DFT results

a NiCeC2(111) slab (No. 38) (Ni-terminated, with Ce beneath) was studied in DFT-r2SCAN, where its work function φ equals 2.64 eV.
an Al8NbHf3(10-11) slab (No. 160) (Al-terminated, with Hf, 3 Al, Hf, Al and Nb beneath) was studied in DFT-r2SCAN, where its work function φ equals 4.09 eV.
Within DFT-r2SCAN, the (10-11) surface of Nb5Si3 (P63/mcm) (ending in 2 Nb over Si) is found to have a work function φ of 3.80 eV.
a WZr2Si2(100) slab (No. 127) (terminated by half a layer of W, with Si beneath) was studied in DFT-r2SCAN, where its work function φ equals 4.00 eV.
Within DFT-r2SCAN, an AlCoFe(0001) slab (No. 156) (Co-terminated, with Al beneath) is found to have a work function φ of 4.60 eV.
Within DFT-r2SCAN, an Ir3Si7(110) slab (No. 229) (IrSi-terminated, with Si beneath) is found to have a work function φ of 4.89 eV.
Within DFT-r2SCAN, an Al3Cu2IrHf3(0001) slab (No. 189) (Cu2Al3-terminated, with Hf3Ir beneath) is found to have a work function φ of 4.73 eV.
Within DFT-r2SCAN, a Mo3W4V4(311) slab (No. 12) (Mo3W4V4-terminated, with Mo3W4V4 beneath) is found to have a work function φ of 4.75 eV.